amorphous SiO2 with an OH coverage of 4.1 nm⁻², etch step (*O)2SiF(OH) + HF(g) + H2O(g) → (*O)SiF2(OH) + *OH + H2O(g) (HF breaking the Si-O back bond, with H2O as the proton's relay), at a site where one Si atom starts bonded to F at 1.59, O at 1.59, O at 1.61, O at 1.63 Å, 1.45 nm² cell; RPBE//r2SCAN+rVV10 (remark: not checked against measurements; one patch of a glass that a learned potential made; one site of one small amorphous model; the reference surface relaxed to a lower form; the surface is metastable, as it has a lower form); joint adsorption energy of both molecules prior to reaction, with negative values for bound states -0.41 eV; reaction energy at infinite separation of both reactants and products 0.02 eV; energy of reaction at the most favorable site found, from isolated reactants to desorbed products -0.55 eV; energy of the adsorbed products relative to the separated reactants, before desorption -0.26 eV
H-Ge(100) surface (2×1, 1 H on each dimer atom), etch step (*Ge)2GeF2 + HF(g) + H2O(g) → (*Ge)GeF3 + *GeH + H2O(g) (HF breaking the Ge-Ge back bond, with H2O as the proton's relay; once the site has reacted with 1 HF), 1.28 nm² cell; HSE06-D3(BJ)//r2SCAN+rVV10 with a ωB97M-V cluster correction (remark: not checked against measurements); simultaneous adsorption energy of both reactant molecules (below zero when bound) -0.89 eV; energy of reaction for infinitely separated reactants and products -0.09 eV; reaction energy ΔE_r (free reactants to adsorbed products, desorption excluded) -0.41 eV; desorption energy E_des of the volatile product 0.32 eV
Si(111) with one H on each top Si atom, etch step (*Si)2SiF2 + HF(g) + NH3(g) → (*Si)SiF3 + *SiH + NH3(g) (HF breaking the Si-Si back bond, with NH3 as the proton's relay; once the site has reacted with 1 HF), 1.15 nm² cell; HSE06-D3(BJ)//r2SCAN+rVV10 (remark: not checked against measurements); joint adsorption energy of both molecules prior to reaction, with negative values for bound states -0.93 eV; reaction energy at infinite separation of both reactants and products -1.03 eV; energy of the adsorbed products relative to the separated reactants, before desorption -1.22 eV; desorption energy of the volatile product 0.19 eV
NH2/NH-terminated β-Si3N4(10-10) (4.5 and 4.5 nm⁻², respectively), etch step (*N)2SiF2 + HF(g) + NH3(g) → (*N)SiF3 + *NH + NH3(g) (HF breaking the Si-N back bond, with NH3 as the proton's relay; once the site has reacted with 1 HF), 1.32 nm² cell; rev-vdW-DF2//r2SCAN+rVV10 (remark: not checked against measurements); joint adsorption energy of both molecules prior to reaction, with negative values for bound states -1.41 eV; reaction energy at infinite separation of both reactants and products -0.96 eV; energy of the adsorbed products relative to the separated reactants, before desorption -1.33 eV; desorption energy of the volatile product 0.37 eV